titanium chromium germanide (TiCrGe) in Pnma, no. 62 by r²SCAN => volume 15.2 Å³ per atom